Calculated properties

We ran rev-vdW-DF2//r2SCAN+rVV10 on HfCl4 adsorbed on a full inhibitor layer of (dimethylamino)trimethylsilane (bound by SiMe3(NMe2) + H* → SiC3H9* + C2H7N; 2.5 per nm²), less one molecule per cell, on non-crystalline RuO₂ skin on Ru(0001) carrying 3.8 OH groups per nm² (native oxide of ruthenium, modelled) (1.57 nm² of surface per supercell) (remark: not checked against measurements; its electronic state is in doubt; one patch of a glass that a learned potential made) and found that its E_ads of the molecule (negative = bound) is -2.12 eV.